Calculations on an F atom (bonded to Mo; F-Mo 1.82 Å; one of 2 alike) of intact adsorbed MoF6 on bare GaN(10$\bar{1}$0) surface (surface concentration Γ = 1.01 nm⁻²) with PBEsol ΔSCF on r2SCAN+rVV10 geometries (remark: not checked against measurements; less sure, as electrons probably drifted into a level that the hole pulls down) yield a F 1s core-electron binding energy shift (ΔCEBE) relative to F bound to Mo in an isolated MoF$_6$ molecule of -3.14 eV. Calculations on CF$_2$C(O)O on Ir(100) with RPBE//rev-vdW-DF2 (remark: the same calculation in rev-vdW-DF2 missed its lab check) yield an E$_{form}$ using H$_2$O, CH$_4$, HF and H$_2$ gases as references of 5.35 eV. Calculations on MoOF$_4$* → MoOF$_3$* + F* on Mo(110) already carrying 10.7 × 10¹⁴ Si adatoms/cm² (simulation cell of 1.12 nm² in the surface plane) with harmonic transition-state theory on rev-vdW-DF2 (remark: this method missed its lab check on clean surfaces' barriers; may be too fast, as any rise to the separated fragments isn't counted) yield a log10(k$_f$/s⁻¹) at 200 °C of 11.3, a log10(k$_f$/s⁻¹) at 300 °C of 11.4, a log10(k$_f$/s⁻¹) at 400 °C of 11.5 and a log10 of the reactive sticking coefficient at 300 °C of 0.0. Calculations on the Sc-H pair (Sc$_{\mathrm{Hf}}$–H$_{\mathrm{i}}$) in monoclinic hafnium oxide (P2$_1$/c, No. 14) (ground-state structure at each charge state q) with DD-r2SCAN (remark: not checked against measurements) yield a P$_{min}$ (q = 0), lowest principal value of the elastic dipole tensor P$_{ij}$ (P > 0 for expansion) of -2.2 eV, an intermediate eigenvalue of the elastic dipole tensor in charge state 0 (positive for lattice expansion) of -0.3 eV and a highest principal component of the elastic dipole tensor, P$_{max}$ (charge state 0, positive for expansion of the host) of 3.2 eV. With r2SCAN molecular dynamics, we obtain for the recoil ejection of As from the surface of pristine InAs(110) (outermost As atom with 3 As-In bonds to the surface, 6.863 eV recoil along the outward surface normal, 1.57 nm² cell, 0 K, single trajectory) a displacement of As along the outward surface normal after 142.08 fs of 3.51 Å and a displacement of As along the outward surface normal after 178.83 fs of 4.02 Å. Calculations on the Si-vacancy pair (Si$_{\mathrm{Al}}$–V$_{\mathrm{N}}$) in w-aluminum nitride (M$_{tot}$ = 0 μ_B at q = 0, M$_{tot}$ = 1 μ_B at q = -1) with DFT-HSE06 (remark: such barriers missed their lab check, and real ones can be far lower) yield a Marcus activation energy for electron capture by the defect in charge state 0 of 0.00 eV. Calculations on an As vacancy with added H near the interface of Al2O3 on cation-terminated In0.5Ga0.5As(001) (2.0 Å into the In0.5Ga0.5As from interface 1, the upper cation-terminated (001) face of In0.5Ga0.5As against Al2O3) with DFT-r2SCAN (remark: one site in one model; this method missed its lab check) yield an indium-hydrogen bond length, charge state 0 of 1.774 Å, a harmonic In-H bond-stretching frequency, q = 0 of 1512 cm⁻¹, an anharmonic In–H stretch-mode frequency at charge state 0 of 1449 cm⁻¹, a harmonic In–D stretching frequency, charge state 0 of 1074 cm⁻¹ and an In-D stretch frequency including anharmonicity, defect charge 0 of 1040 cm⁻¹. Calculations on the gas-phase protolysis Sn(CH3)(OH)3 + H2O → Sn(OH)4 + CH4 with ωB97X-D3(BJ) yield a ΔS$_r$(T = 298 K, P = 1 bar) of -14.7 J/(mol K) and a ΔZPE_rxn of 1.5 kJ/mol. Calculations on neutral aqueous hydrolysis of Si(GeH$_3$)(OH)$_2$–GeH$_3$ (a cluster mimicking SiGe) at the Si–Ge bond (in neat water with 6 additional explicit waters, associative route) with ωB97M-V/SMD//B3LYP-D4 (remark: this method missed its lab check; the change with temperature is unreliable; ωB97M-V's barriers for Ge and SiGe are far above those from measured etch rates) yield a ΔG‡(80 °C, largest rise from reactants or any earlier minimum) of 85.7 kJ/mol, a log10 of the Eyring rate constant per bond (s⁻¹) in pure water at 80 °C of 0.2, a ΔG‡(160 °C, largest rise from reactants or any earlier minimum) of 103.2 kJ/mol and a log10 of the Eyring rate constant per bond (s⁻¹) in pure water at 160 °C of 0.5. Calculations on Ta(CH$_3$O)I$_4$ + CH$_3$OH → Ta(CH$_3$O)$_2$I$_3$ + HI (gas-phase protonolysis) with ωB97X-D3(BJ) yield a ΔS$_r$(T = 298 K, P = 1 bar) of -24.5 J/(mol K) and a ΔZPE_rxn of -10.9 kJ/mol. With LAK with a full core hole on r2SCAN geometries, we obtain for an O atom (neighbours Ga at 1.85 Å (which has 4 O), Zn at 1.97 Å (4 O), Zn at 2.01 Å (4 O), Zn at 2.03 Å (3 O); 3.35 Å from the defect) at an O vacancy (charge 0; the missing O was bonded to 4 Zn; nearest metals Zn at 1.5 Å, Zn at 1.7 Å, Zn at 2.4 Å, Zn at 2.9 Å and Zn at 3.0 Å) in amorphous GaZnO_x (Ga/Zn = 1/5) (1 eV line broadening, absolute energy scale set by the measured peak of ZnO) (remark: not checked against measurements; a learned potential made the glass; includes a lasting rearrangement of the glass) a maximum cross-section σ$_{max}$ of the 1st of 2 O K-edge absorption peaks of 1.18 Mb and an O K-edge XAS peak cross-section (peak 2 of 2) of 1.13 Mb. Calculations on a Ta atom (in Cl3Ta; bonded to 3 Cl, and to 3 N of the surface) of the adsorbed product of the step N-TaCl4* + H → N-TaCl3* + HCl (earlier: TaCl5 binds at N-H and loses Cl as HCl) on θ-TaN(0001), with a full layer of NH in the places of the next N (surface concentration Γ = 1.12 nm⁻²) with RPBE ΔSCF on r2SCAN+rVV10 geometries (remark: its lab check passed, but had no case like this; an idealized termination; the program warned about the relaxation's electronic state; the slab is probably too thin, so it may be 0.4 eV off; its calibration, in a metal, may not carry over; the product may have lower forms; less sure for a transition metal in a compound) yield a Ta 4f7/2 binding energy (referenced to the Fermi level, calibrated to one measured line) of 24.18 eV. Calculations on S on O's site in beta-Ga2O3 (C2/m) (on the O site with 3 Ga neighbours at a mean 1.91 Å, net spin 1 μB at charge +3 and 0 μB at charge +2) with HISS (remark: one charge is never the lowest (negative U); the host also self-traps holes; such values missed their lab check) yield an optical ionization energy (vertical) for hole detrapping from charge +3 of 2.41 eV. Calculations on an O atom (bonded to 2 In and 2 Ga; 2.31 Å from the defect) at interstitial H (charge +1; as a hydroxyl; nearest metals Ga at 2.5 Å, In at 2.6 Å, Ga at 2.6 Å, In at 2.6 Å and Ga at 2.7 Å) in amorphous InGaO_x (In/Ga = 1/5) with LAK on r2SCAN geometries (remark: such values missed their lab check; a learned potential made the glass) yield a C_Q (e²qQ/h) of ¹⁷O of 2.53 MHz. Calculations on AlI$_3$ adsorbed on the mixed aluminum/cobalt-terminated (110) face of CoAl already covered with 3.3 PF$_3$ species per square nanometer (simulation cell of 0.91 nm² in the surface plane) with RPBE//rev-vdW-DF2 (remark: the same calculation in rev-vdW-DF2 missed its lab check on clean surfaces; an adsorbed state may be short-lived) yield a ΔE$_{ads}$ (negative for stable adsorption) of 0.02 eV. Calculations on those unreacted O-H bonds that were held in place (6 per cell) around the step O-Hf(OMe)3* + H2O → O-Hf(OH)(OMe)2* + MeOH (earlier: Hf(OMe)4 monomer binds at O-H and loses OMe as MeOH) on hydroxylated α-cristobalite SiO$_2$(101) (single silanols, 4.9 OH/nm²) (lateral cell size 1.6 nm²) with finite-field PBEsol (remark: not checked against measurements; the product may have lower forms; each bond is taken as a local mode) yield a sum of the infrared intensities of their stretching vibrations after the step, for light polarized along the surface normal of 572 km/mol. Calculations on an O atom (bonded to 3 In, 1 Ga and 1 Zn; 3.67 Å from the defect) at interstitial H (charge -1; as H on metal; nearest metals In at 1.8 Å, In at 2.2 Å, Zn at 2.8 Å, In at 3.2 Å and Ga at 3.4 Å) in amorphous In-Ga-Zn oxide (In:Ga:Zn = 3:2:1) with LAK on r2SCAN geometries (remark: such values missed their lab check; a learned potential made the glass; usually not the lowest form at this charge) yield a C_Q (e²qQ/h) of ¹⁷O of -2.60 MHz. Calculations on the reactant complex of the gas-phase ligand exchange RhCl(CO)2 + Ga(CH3)3 → Rh(CH3)(CO)2 + Ga(CH3)2Cl (singlet) with r2SCAN-D4//ωB97X-D3(BJ) (remark: not checked against measurements) yield a H − H(separated reactants) at 298 K of -127.2 kJ/mol. Calculations on an isolated Na adatom on W(100) with r2SCAN+rVV10 (remark: the slab's magnetism may be an artefact) yield a minimum adatom–W distance in the ground-state adsorption geometry of 3.31 Å, a z$_{ad}$ − z$_{top}$(clean) at the lowest-energy site of 2.56 Å, a q$_{Bader}$ at the most stable adsorption site of 0.78 e and an absolute value of the Hirshfeld-projected spin moment on the adatom, most stable site of 0.00 μB. Calculations on a free-standing (111) nanofilm (thickness 3 nm) of Co (cobalt) (Fm$\bar{3}$m, No. 225) (15-layer slab at 300 K, current in the [1$\bar{2}$1] direction) with DFT-PBEsol (remark: not checked against measurements) yield a width-normalised Sharvin conductance G$_{Sh}$/W of 49.4 G₀/nm, an area-normalized ballistic conductance of 1.28 ×10¹⁵ S/m², a (G$_{bal}$/A)/(G$_{bal}$/A)_bulk of 0.761, a (σ/τ)/(σ/τ)_bulk at equal constant τ of 0.780 and a percentage of ballistic conductance carried by majority-spin electrons of 38 %. Calculations on Au at the Mg position in ordered Mg$_{0.25}$Zn$_{0.75}$Se (P$\bar{4}$3m, No. 215) (ordered alloy, under the most favorable growth conditions for the defect, Δμ_Au = 0 eV and Δμ_Mg = -2.68 eV relative to the elemental phases) with r2SCAN with HSE06 band edges + a polaron self-interaction correction (remark: not checked against measurements) yield an E$_{form}$ at the VBM (q = 0) of 1.08 eV. Calculations on the aqueous cleavage of the Si-N bond of Si(OSiH3)2(NH2)-NHSiH3 (a cluster model of silicon oxynitride) by water (helped by NH3) (3 further explicit waters, etchant at 1 mol/L, associative path) with ωB97M-V/SMD//B3LYP-D4 (remark: this method missed its lab check) yield a reactant complex (RC) electronic energy relative to infinitely separated reactants of -39.4 kJ/mol, an electronic energy of TS1 (Si–O bond formation and H transfer) relative to the separated reactants of -19.0 kJ/mol, an electronic energy of the first intermediate (adduct) relative to the separated reactants of -46.9 kJ/mol, a ΔE$_{elec}$ of the H-transfer transition state TS2 vs. separated reactants of -27.0 kJ/mol, an electronic energy of the second reaction intermediate (adduct) measured from the reactants at infinite separation of -85.9 kJ/mol and a third-step (H transfer) transition-state electronic energy relative to the reactants at infinite separation of -64.8 kJ/mol. Calculations on an interstitial I atom in TiSi$_2$ (titanium disilicide) (Fddd, No. 70) (minimum-energy configuration, I_Si plus kicked-out Si, I coordination 5 Ti + 10 Si, off-lattice host Si, I2(g) as the I reservoir) with RPBE on rescaled r2SCAN geometries (remark: not checked against measurements; the small cell strains the interstitial, raising its energy) yield an E$_{sol}$ (no ZPE) of 5.05 eV and an impurity solution energy after r2SCAN zero-point correction of 5.08 eV. Calculations on the fcc Cu Σ13 (320)[001] symmetric tilt grain boundary containing Ge (solute swapped for a Cu atom 1.7 Å from the plane of the boundary, one per 0.69 nm² of boundary area) with DFT-r2SCAN (remark: this method missed its lab check) yield a solute segregation energy, referenced to a substitutional site in bulk Cu (negative values favour segregation) of -0.18 eV. Calculations on the CoSi$_2$(001)/Pca2_1-Hf$_{0.5}$Zr$_{0.5}$O$_2$(001)/CoSi$_2$(001) junction in short circuit with Si termination of both electrodes (8 cation planes thick, ordered alloy, fluorite-type CoSi2 strained to fit the film, abrupt single-domain model, polarization counted from cubic fluorite, with 1/2 N added for each outermost cation at its top interface, polarized toward the top interface) with LDA on r2SCAN+rVV10 geometries (remark: the same calculation in HSE06 missed its lab check; the electrode is strained by up to 5.1%) yield an E$_C$ − E$_F$ at the interface that the polarisation points away from of 1.14 eV, a φ$_{Bn}$ at the interface where P points from the film into the electrode of 0.74 eV, a hole barrier Φ$_h$ at the interface with negative bound polarization charge of 2.83 eV and a hole Schottky barrier height with polarization pointing toward the interface of 3.24 eV. With rev-vdW-DF2 on r2SCAN+rVV10 geometries, we obtain for the reaction Si-O + H2 → Si-H + H-O of one molecule with one Si-O bond in amorphous SiOₓ with x = 1.5 (modelled as Si44O66) (lowest found in a search over such bonds) (remark: barely checked against measurements; the glass is a bond-switching model; probably about 0.2 eV too low, to judge by coupled cluster on molecules) a transition-state energy relative to the gas-phase molecule and pristine glass of 1.78 eV. Calculations on the post-reactive complex for W(CH$_3$)$_3$Br$_2$ + Al(CH$_3$)$_3$ → W(CH$_3$)$_4$Br + Al(CH$_3$)$_2$Br (ligand exchange, gas phase) (multiplicity = 2) with ωB97M-V//ωB97X-D3(BJ) (remark: not checked against measurements; strong spin-orbit coupling is left out) yield a H − H(separated reactants) at 298 K of -87.1 kJ/mol. Calculations on the elementary step CO$_2$* → CO* + O* on CO-precovered Ru(10$\bar{1}$5) (8.9 CO/nm²) (simulation cell of 1.35 nm² in the surface plane) with RPBE//rev-vdW-DF2 (remark: not checked against measurements; the layer rearranges into a higher form than its reference, and a lower one may exist; the search may have missed a lower arrangement of the layer) yield a ΔE$_{rxn}$ (species adsorbed separately) of -0.22 eV. With DFT-r2SCAN, we obtain for an In atom (with a share of the trapped electrons; neighbours O at 2.09, 2.23, 2.28 and 2.32 Å; nearest metal Zn at 3.12 Å; 2.8 Å from the defect) at interstitial H (charge -1; as a hydroxyl; nearest metals In at 2.4 Å, In at 2.6 Å, Zn at 2.7 Å, Zn at 2.7 Å and In at 2.8 Å) in amorphous InZnO_x (In/Zn = 2/1) (remark: such values missed their lab check, which had only other elements; a learned potential made the glass; it may ionize in a larger cell; metals trap two of the electrons, and in HSE06 such forms are almost never as stable as charge +1) a QCC C_Q for In-115 of -168 MHz and an asymmetry parameter of the nuclear quadrupole interaction of 0.81. With r2SCAN+rVV10//rev-vdW-DF2, we obtain for the decomposition of CH$_2$CCH* into CHCCH* and H* over the Mo/Si-terminated (110) facet of MoSi$_2$ in its tetragonal phase (remark: not checked against measurements) a ΔE$_{rxn}$ (species adsorbed separately) of 0.34 eV. With a mean-field microkinetic model on optB88-vdW//rev-vdW-DF2 (worse than guessing on published processes), we obtain for thermal ALD of NiSi on Ni/Si-terminated NiSi(010) (axes b < a < c) from Ni(Me-amd)2, then SiH3Cl (doses: 10 Pa for 2 s then 100 Pa for 10 s, with 5 s purges, Me-amd: N,N'-dimethylacetamidinate) (remark: this model missed its lab check; growth from the precursor alone may be false; the precursor already loosens a ligand as it lands; the model has no sink for the precursor's carbon, so any that stays limits growth; some by-products' volatility is assumed; saturation is unsure, as dense layers rebuild the surface; self-limited growth, off the film's composition, with solid Si3N4 favoured; growth that counts as self-limited may still rise with the dose) a net growth per cycle (GPC) of Ni at 200 °C of 5.6 atoms/nm² and a net growth per cycle (GPC) of Si at 200 °C of 11 atoms/nm². With DFT-HSE06, we obtain for Ta at the In position in ordered In$_{0.5}$Al$_{0.5}$P (P$\bar{4}$m2, No. 115) (remark: spin-orbit coupling matters here, and is left out; less sure for a partly filled d or f shell; a charge may not be stable) a (-1/0) level relative to the valence band maximum of 2.27 eV and a (-1/0) level's depth below the conduction band minimum of 0.00 eV.